First-principles data

monoclinic HfO$_2$ [P2$_1$/c], sulfur-for-oxygen substitution (S$_{\mathrm{O}}$), 3-coordinate O site, mean O–Hf bond length 2.08 Å, spin-only moments 0 μB (charge 0) and 1 μB (charge -1) / DD-r²SCAN / configuration-coordinate difference ΔQ between the q = 0 and q = -1 equilibrium geometries: 2.46 amu^½ Å / largest atomic displacement between the 0 and -1 charge states: 0.19 Å